Computed values

With HSE06 on r²SCAN geometries, we obtain for an O atom (bonded to 2 In and 2 Zn at 2.02 to 2.19 Å) in amorphous ternary oxide containing indium and zinc in a mole ratio of 2 to 1 (sample 7, generated by quenching, no defect introduced) (remark: such values missed their lab check; a learned potential made the glass) a ¹⁷O quadrupole coupling constant (C_Q) of -2.07 MHz.

Calculations on a near-interface Ge dangling bond with two Si and one Ge back-bonds at SiO$_{2}$ on strain-relaxed Si$_{0.5}$Ge$_{0.5}$(001) (0.5 Å into the Si0.5Ge0.5 from interface 2, total charge 0, reaction: Ge• + HCl → Ge-Cl + H) with r²SCAN + harmonic transition-state theory (remark: one path at one site in one model; a route with other bond changes is lower; the released atom ends up bonded, not free; only H's modes are counted; no tunnelling; not checked against measurements) yield a k$_{f}$,H/k$_{f}$,D at 125 °C of 2.9, a k$_{f}$,H/k$_{f}$,D at 400 °C of 1.9, a deuterium kinetic isotope effect (k$_{H}$/k$_{D}$) for the backward reaction at 125 °C of 3.4 and a deuterium kinetic isotope effect (k$_{H}$/k$_{D}$) for the backward reaction at 400 °C of 2.1.

With LDA, we obtain for Sc- and V-codoped o-HfO$_{2}$ (Pca2₁), Sc at 9.38% and V at 9.38% of the cation sublattice (cell and ions relaxed to zero stress, single Hf$_{26}$Sc$_{3}$V$_{3}$O$_{64}$ SQS cell, single-domain state, 1 along the long axis, 3 along P measured from the fluorite phase) (remark: not checked against measurements; functionals disagree widely) a d33,f (clamped film, along c) of -3.55 pm/V.

With LAK on r²SCAN geometries, we obtain for a hydroxyl's O at interstitial H (charge +1) in amorphous Ga-Zn oxide (Ga:Zn = 2:1) (remark: such values missed their lab check; a learned potential made the glass; some sites include a lasting rearrangement of the glass) a mean absolute nuclear quadrupole coupling constant C_Q of oxygen-17 across the 8 sites bonded to 1 gallium and 2 zinc neighbours of 5.41 MHz.

Calculations on the P-4m2 phase of GaAlAs$_{2}$ with silicon substituted for 3.12% of its arsenic atoms (6.8×10²⁰ dopants per cm³) (ordered alloy supercell, periodic charge-neutral doping, pristine r2SCAN lattice constants, SOC not included) with HSE06 on r²SCAN geometries (remark: not checked against measurements) yield a shift of the lowest VBM sublevel (doped − undoped) of 0.126 eV, a weight of the lowest split VBM level in the spectral function of 47 %, a doping-induced shift of the second-lowest sublevel of the split valence band edge of 0.169 eV and a spectral weight (SW) of the second lowest of the levels split from the top of the valence band of 47 %.

Calculations on a nearest-neighbor N$_{O}$–Zr$_{Hf}$ pair in ferroelectric orthorhombic hafnia (charge +3, at a 3-fold site of O, C1 symmetry, local vibrational mode: the highest of 2, mainly a stretch of O-N) with r²SCAN (remark: its lab check passed, but had no case like this) yield a harmonic wavenumber ν̃ of 936 1/cm, a harmonic LVM frequency (defect nitrogen as ¹⁵N instead of ¹⁴N) of 916 1/cm and a harmonic wavenumber after ¹⁶O → ¹⁸O isotopic substitution of one oxygen atom 1.45 Å from the defect's nitrogen of 922 1/cm.

With r²SCAN, we obtain for interstitially incorporated Mg in amorphous WO$_{3}$ (charge q = +2, average of all cells) (remark: a learned potential made the glass; a saddle is unconfirmed) a q$_{Bader}$(Mg) at the migration saddle of 1.79 e, a M$_{tot}$ (migration transition state) of 0.0 Bohr magnetons, a d$_{NN}$(Mg) at the migration transition state of 1.96 Å and an E$_{strain}$(TS) of the amorphous host, migration of 2.43 eV.

With B2GP-PLYP-D3(BJ)//ωB97X-D3(BJ), we obtain for dissociative electron ionization of gas-phase Mo(CO)4(py) in which the charge goes to the released pyridine, with neutral Mo(CO)4 and 2 outgoing electrons (py: pyridine) (remark: not checked against measurements) a 0 K thermochemical threshold energy of 10.76 eV.

Calculations on subsurface N_i in ScSi(010) (Sc termination) (cell axes with c < a < b, N density 1.7 nm⁻², best site from 0 to 2.15 Å into the slab) with r²SCAN+rVV10 on rescaled rev-vdW-DF2 geometries (remark: the same calculation in rev-vdW-DF2 missed its lab check on pure metals; reference state: run without spin, though it may be magnetic) yield an energy relative to the N adatom of 0.35 eV.

With binary-encounter-Bethe (BEB) theory on G0W0 levels//ωB97X-D3(BJ), we obtain for gaseous LiBr (name: lithium bromide) (remark: this method missed its lab check) a maximum total electron-impact ionization cross section of 7.71 Å².

With r²SCAN, we obtain for a-In-Nb-O (In:Nb = 5:1) containing an H_i defect (mean of the values at the individual sites) (remark: a learned potential made the glass; not checked against measurements; the RPA puts such levels lower in energy; single trapped electrons weren't searched, and may be lower in hybrids; some of its traps are shallow in r2SCAN, and may ionise in a larger cell) a (+1/-1) thermodynamic transition level below the conduction band edge of -0.67 eV and a +1/-1 defect level depth below the conduction band edge (positive = below E$_{C}$), after any hop to a lower-energy site in each charge state of -0.63 eV.

Calculations on C on B's site at the coherent twin boundary on (111) in BP (F-43m) (a rotation twin, charge +1, relative to its site in the bulk on the polar fault's lower-energy side) with HSE06 on r²SCAN geometries (VASP) (remark: not checked against measurements; uncertain by about 0.005 eV from the potential step across the fault) yield a site energy at 1.0 Å from the fault center toward the anion face (hexagonal stacking) of 0.045 eV, an E$_{site}$ at d = 1.6 Å from the fault center (cation-face side, cubic layer) of 0.078 eV and an E$_{site}$ (cubic stacking, 3.6 Å from the fault midplane toward the anion face) of 0.012 eV.

With r²SCAN+rVV10//rev-vdW-DF2, we obtain for SiH$_{2}$CH$_{3}$ adsorbed on Br-precovered (7.4 nm⁻²) Si-terminated Mo$_{3}$Si(110) (periodic surface cell of 1.35 square nanometres) (remark: the same calculation in rev-vdW-DF2 missed its lab check on clean surfaces) a formation energy (gas-phase references: CH$_{4}$, SiH$_{4}$, H$_{2}$) of 0.39 eV and a change in adsorption energy relative to the clean surface (positive = weaker binding) of 1.58 eV.

With r²SCAN+rVV10, we obtain for polar orthorhombic (Pca21) HfO2 with Y on 6.25% of the cation sites and compensating vacancies on 1.56% of the O sites (clamped to the polar phase's (001) plane at +2% biaxial strain, in its own lowest orientation, one quasi-random Hf30Y2O63 cell) an Y effective coordination number of 6.3, a mean bond length around Y of 2.268 Å, a Hf effective coordination number of 6.6, a mean bond length around Hf of 2.136 Å, an O effective coordination number of 3.3 and a mean bond length around O of 2.141 Å.

Calculations on the reaction Si-O + H2 → Si-H + H-O of one molecule with one Si-O bond in glassy SiO$_{2}$ of low density (single typical site: bond length 1.62 Å, Si under attack with 4 O neighbors, departing O with 2 Si neighbors and a bond angle of 129°) with PBE0-D3(BJ) on r²SCAN+rVV10 geometries (remark: barely checked against measurements; the glass is a bond-switching model; probably about 0.2 eV too low, to judge by coupled cluster on molecules) yield a transition-state energy relative to the gas-phase molecule and pristine glass of 2.48 eV and a barrier height from the molecule's lowest-energy configuration adjacent to the bond of 2.60 eV.

Calculations on the gas-phase dissociation SbMe2(NiPr2)⁺ → SbMe2⁺ + NiPr2 with ωB97M-V//ωB97X-D3(BJ) (remark: not checked against measurements; the ion is at best metastable) yield an energy of dissociation at 0 K of 2.66 eV.